DFT results

When TaNb2CP2 [Cm] is calculated with PBE, the mean distance from the P site to its 6 nearest neighbours is 2.525 Å. When PVSe2Te2 [P2/m] is calculated with PBE+D3(BJ), the mean distance from the P site to its 6 nearest neighbours is 2.567 Å. We ran PBEsol on CrTiCP [Pm] and found that its mean distance from the P site to its 6 nearest neighbours is 2.510 Å. We ran r2SCAN on TaNb2P3 [C2/m] and found that its mean distance from the P site to its 6 nearest neighbours is 2.537 Å. We ran r2SCAN on TaNb4P5 [C2/m] and found that its mean distance from the P site to its 6 nearest neighbours is 2.548 Å.